Calculated properties

When 1T-PtSe$_{2}$ in P$\bar{3}$m1, #164 is calculated with rev-vdW-DF2, the density of electronic states g(E) within roughly 0.2 eV on either side of the Fermi level is 0.235 states/eV per atom.

We ran optB88-vdW on the (100) surface of ZrCuSiAs in P4/nmm (5.5 Å film) and found that its density of electronic states g(E) within roughly 0.2 eV on either side of the Fermi level is 0.625 states/eV per atom.